DFT results

At the DFT (r2SCAN) level, an O atom (bonded to 2 Ga and 1 Zn; 3.99 Å from the defect) at interstitial H (charge -1; as H on metal; nearest metals Zn at 1.8 Å, In at 1.9 Å, Ga at 2.7 Å, In at 3.2 Å and Ga at 3.2 Å) in amorphous In-Ga-Zn oxide (In:Ga:Zn = 1:3:2) (remark: such values missed their lab check; a learned potential made the glass; usually not the lowest form at this charge) shows a nuclear quadrupole coupling constant C_Q of ¹⁷O of 6.38 MHz and a η (EFG) of 0.19.